Sc2Zr2N3 (201) in C2/m by r2SCAN meta-GGA => E_surf 2.06 J m⁻²
Sc8V7O28(NO4) in I-42m, (112) surface by r2SCAN meta-GGA => E_surf 0.77 J m⁻²
Rh2CuGa4 (01-15) in R3m by r2SCAN meta-GGA => E_surf 1.16 J m⁻²
SrTa2O6 in I4/mmm, (201) surface by r2SCAN meta-GGA => E_surf 1.59 J m⁻²
Cu2MgSiSe3S in Cm, (001) surface by r2SCAN meta-GGA => E_surf 0.35 J m⁻²
CuHgZnAlTe4 (102) in I-4 by r2SCAN+rVV10 => E_surf 0.44 J m⁻²
Sr12PdSn5O24 (2-21) in P-1 by r2SCAN meta-GGA => E_surf 1.07 J m⁻²
Ba2IrO4 in C2, (001) surface by r2SCAN meta-GGA (remark: perhaps lowered by a distortion) => E_surf 0.89 J m⁻²
Mg4Ir7As6 (110) in Im-3m by r2SCAN meta-GGA => E_surf 1.17 J m⁻²
Hf2MoC3 (10-1) in C2/m by r2SCAN meta-GGA => E_surf 1.57 J m⁻²
ScHf6Zr3N12 (10-1) in P2/m by DFT-LDA => E_surf 1.99 J m⁻²
CuPt-ordered Ga2AsP in R3m, (11-26) surface by r2SCAN meta-GGA => E_surf 0.97 J m⁻²
Y2Ti2Si2O11 (001) in P21/c by r2SCAN meta-GGA => E_surf 0.99 J m⁻²
Li2Mo3Se4 (10-11) in R-3 by r2SCAN meta-GGA (remark: may be polar) => E_surf 0.66 J m⁻²
Na2LuBiTe4 (111) in P2/m by r2SCAN+rVV10 => E_surf 0.38 J m⁻²
Cs8(NO2)(N3)7 in Pc, (10-1) surface by r2SCAN meta-GGA => E_surf 0.16 J m⁻²